Calculated properties

Formula & Space group & Case & Method & Remark & Result & lab value \\
\hline
YScN₂ & #123 & -0.8% [110] uniaxial strain & PET-MAD-S 1.6 (machine-learned potential) & without LO-TO splitting & maximum zone-center phonon frequency (no LO-TO splitting) 513 cm^-1 & - \\
orthorhombic GeSe & - & - & r2SCAN & doubtful: it includes the strain energy of another functional's geometry & formation energy from the elements -0.18 eV per atom & formation enthalpy = -50.3 kJ/mol (298.15 K, fluorine combustion calorimetry) \\
Ta3Nb2C5 & Cm & - & SCAN & - & calculated band gap 0.00 eV & - \\
HgGaSe₂Br & #10 & - & PBEsol & - & calculated band gap 0.00 eV & - \\
AlBN₂ & #160 & (0001)-plane biaxial strain: -2% & HSE06@PBE & - & calculated band gap 4.29 eV & - \\
ScCu₂InO₄ & #12 & (001)-plane biaxial strain: -2.25% & PBEsol & - & E_strain 9.907 meV atom⁻¹; mean in-plane stress σ∥ (positive = tensile) -5.248 GPa & - \\
Zn₂HgSn & #8 & - & MACE-MPA-0 (machine-learned potential) & - & frequency of the lowest Γ-point optical mode (negative values denote imaginary frequencies) 22.37 cm^-1 & - \\
CuInSn₂P₄ & #82 & +2.4% [001] uniaxial strain & PBE & - & calculated band gap 0.00 eV & - \\
W4Mo3 & C2/m & +1.5% uniaxial strain along [001], other dimensions held & PBEsol & - & mean nearest-neighbour distance 2.728 Å; minimum first-shell distance around W 2.728 Å; first-shell W bond distance (max.) 2.757 Å & - \\
CoPdGeSi & #99 & - & rev-vdW-DF2 & - & density of states within about 0.2 eV of the Fermi energy 0.585 states/eV per atom; average Fermi velocity 3.243 10⁵ m/s & - \\
Ba₂TiTaO₆ & #123 & +2.4% biaxial strain parallel to (100), zero out-of-plane strain & PBE & - & density of states within about 0.2 eV of the Fermi energy 0.242 states/eV per atom & - \\
Ta3Al5 & P4/mmm & - & PBE & - & ρ 8.554 g/cc; mean nearest-neighbour distance 2.810 Å; lattice parameter along the a axis 3.975 Å; c-axis length 8.328 Å; mean Ta-site bond distance (CN = 12) 2.855 Å & - \\
GeSc₂Se₂Te₂ & #119 & +1.6% biaxial strain parallel to (001), zero out-of-plane strain & PBEsol & - & mean nearest-neighbour distance 2.777 Å; minimum first-shell distance around Ge 2.842 Å; first-shell Ge bond distance (max.) 2.891 Å & - \\
ordered TiSi₀.₅Ge₀.₅O₄ & #44 & (001)-plane biaxial strain: -3% & PET-OMat-S (machine-learned potential) & - & E_strain 19.64 meV atom⁻¹; mean in-plane stress σ∥ (positive = tensile) -11.27 GPa & - \\
Ti₅AlI₂ & #139 & -3% [001] uniaxial strain & PBE+D3(BJ) & - & average strain perpendicular to the loading direction 0.504 % & - \\
Fe₂CoNiB₂ & #42 & - & MACE-MPA-0 (machine-learned potential) & - & formation energy from the elements -0.25 eV per atom & - \\
Ga₂NAs & #156 & - & PBEsol & - & density of states within about 0.2 eV of the Fermi energy 0.137 states/eV per atom & - \\
ordered Sr₀.₅Ca₀.₅Hf₀.₅Zr₀.₅O₃ & #216 & at 12 GPa & r2SCAN & - & atomic volume 13.1 Å^3/atom & - \\
ZnHgSeTe & R3m & -4.5% biaxial strain in the (10-10) plane & PBE & - & calculated band gap 0.00 eV & - \\
TcN & #216 & - & PET-MAD-S 1.6 (machine-learned potential) & - & formation energy from the elements -0.03 eV per atom & - \\
W₂CSi & #166 & - & PBE & - & density of states within about 0.2 eV of the Fermi energy 0.656 states/eV per atom; average Fermi velocity 4.966 10⁵ m/s & - \\
ordered W₀.₇₅Mo₀.₂₅Se₂ & #44 & (010)-plane biaxial strain: -1.5% & PBE+D3(BJ) & doubtful & electron effective mass 0.43 m_0 & - \\
B1 LiBr & - & - & LDA & - & electron effective mass 0.34 m_0 & - \\
Ti₆NbN₇ & #166 & -1.5% [0001] uniaxial strain & PET-MAD-S 1.6 (machine-learned potential) & - & atomic volume 9.7 Å^3/atom & - \\